Calculated properties

compound & symmetry & method & average DOS within approximately ±0.4 eV of the Fermi level [states/eV per atom] \\
\hline
La6ZnBi2 & P-62m, hexagonal & r2SCAN meta-GGA & 1.264 \\
MgRh4In3 & I4/mmm & r2SCAN meta-GGA & 0.246 \\